First-principles data

| crystal | space group | case | functional | remark | result | experiment |
|---|---|---|---|---|---|---|
| La15YMo8O48 | Cm | - | hybrid DFT (HSE06) | - | magnetic moment 0.00 Bohr magnetons per atom | - |
| (211)-oriented Ru2MoAl surface | Fm-3m | - | DFT (r2SCAN) | - | work function 4.24 eV | - |
| Cs3La3HgCd2Se9 | Cmcm | neutral Se vacancy, Se-rich | r2SCAN+rVV10 | - | formation enthalpy 1.98 eV | - |
| (0001)-oriented Bi2Sn3Te6 surface | R-3m | - | the study of adsorption in HSE06 (starting from r2SCAN's structures) | at this coverage | HSE06 adsorption energy of H 1.22 eV | - |
| Cu7V6O19 | P-1 | - | r2SCAN+U+rVV10 | - | shear elastic modulus 33 GPa; Young modulus 91 GPa | - |
| Sr16Ni15RhO48 | Cm | - | r2SCAN+U | - | calculated density 5.40 g/cm^3; signed distance to the hull of all other phases (positive above) 7 meV per atom | - |
| Ba3Zr2O7 | I4/mmm | without spin polarization | r2SCAN+rVV10 | - | computed minimum vertical gap between the valence and conduction bands 3.83 eV | - |
| monoclinic strontium aluminate | - | point defect Zn(i) | r2SCAN, against HSE06's band edges | - | donor depth below Ec 2.03 eV; ionisation energy of the defect's deepest level with respect to the closer band edge 2.03 eV | - |
| Sr2Pd2Sb | C2/c | (11-1) surface | r2SCAN+rVV10 | - | surface energy 0.95 J/m^2 | - |
| SmNb2N4 | Pnma | - | DFT (r2SCAN) | - | bulk modulus B 218 GPa | - |
| chalcopyrite zinc tin arsenide | - | - | r2SCAN+rVV10 | - | calculated density 5.55 g/cm^3; signed distance to the hull of all other phases (positive above) -96 meV per atom; cohesive energy (E_coh) 3.05 eV atom⁻¹ | density = 5.53 g/cm³ (298 K, pycnometry) |
| (010)-oriented Gd4Al4O11 surface | Pm | - | the study of adsorption in HSE06 (starting from r2SCAN's structures) | - | adsorption energy E_ads of CO calculated with the HSE06 hybrid functional -1.71 eV | - |
| CaB2C2 | I4/mcm | - | hybrid DFT (HSE06) | - | magnetic moment 0.00 Bohr magnetons per atom | - |
| (112)-oriented ScIn(AsO4)2 surface | C2/m | - | DFT (r2SCAN) | - | ionization potential 7.62 eV | - |
| (110)-oriented Sr2CuN2 surface | I4/mmm | - | RPBE | - | RPBE adsorption energy of H -1.32 eV | - |
| Y3Pt7Si4 | C2/m | - | DFT (r2SCAN) | - | ΔHf -1.18 eV atom⁻¹ | - |
| CaCu5 | P6/mmm | - | DFT (r2SCAN) | - | transport spin polarisation Pt (negative for minority spin) 0.00 %; minimum plasma frequency over all directions 5.60 eV; highest Drude plasma frequency along any direction 7.98 eV; electron mean free path–resistivity product λρ_0 10.0 10⁻¹⁶ Ω m²; resistivity × electron MFP, best axis 7.0 10⁻¹⁶ Ω m²; resistivity–mean free path product along the least favorable axis 12.7 10⁻¹⁶ Ω m² | - |
| CuBeGaSe3 | Cm | - | DFT (r2SCAN) | - | calculated density 5.20 g/cm^3; signed distance to the hull of all other phases (positive above) 27 meV per atom; cohesive energy (E_coh) 3.69 eV atom⁻¹ | - |
| TbAl | Cmcm | without spin polarization | DFT (r2SCAN) | - | mean atomic volume 24.8 A^3/atom | - |
| lithium vanadyl silicate | P4/nmm | - | r2SCANh | - | ΔHf -2.78 eV atom⁻¹ | - |
| pyrochlore Sm2Hf2O7 | - | - | DFT (r2SCAN) | - | calculated density 8.63 g/cm^3; signed distance to the hull of all other phases (positive above) -37 meV per atom | - |
| Cs3W2N5 | I41 | - | DFT (r2SCAN) | - | magnetic moment 0.00 Bohr magnetons per atom | - |
| cesium tungstate | Pnma | - | DFT (r2SCAN) | - | magnetic moment 0.00 Bohr magnetons per atom | - |
| Pt4Cu3Sn | I4/mmm | - | DFT (r2SCAN) | - | ΔHf -0.30 eV atom⁻¹ | - |
| YZrGa3 | Cmcm | - | DFT (r2SCAN) | - | elongation ratio of the Wulff shape 1.13; flatness of the minimum-surface-energy crystal shape 1; mean surface energy of the equilibrium morphology 1.391 J/m^2; nanoparticle formation energy (size 5 nm) -0.500 eV atom⁻¹; sphericity of the Wulff shape 0.93 | - |
| (100)-oriented Sc2Ta3Ge4 surface | Pnma | - | DFT (r2SCAN) | - | work function 3.55 eV | - |
| Rh3Cu2Sb | P-3m1 | - | r2SCAN+rVV10 | - | ΔHf -0.22 eV atom⁻¹ | - |
| LaB2C | R-3m | without spin polarization | DFT (r2SCAN) | - | calculated density 5.52 g/cm^3; cohesive energy (E_coh) 6.50 eV atom⁻¹; DOS at EF 0.30 per eV per atom | - |
| NdNi2Si | Cmcm | - | DFT (r2SCAN) | 4f moments left out | magnetic moment 0.00 Bohr magnetons per atom | - |
| Ta2NbC2 | R-3m | (0001) surface | RPBE | - | RPBE adsorption energy of O -2.00 eV | - |
| LiAl31 | Pm-3m | - | DFT (r2SCAN) | - | mean atomic volume 16.1 A^3/atom | - |
| LiCa4B3N6 | Im-3m | - | hybrid DFT (HSE06) | - | computed bandgap energy 3.36 eV | - |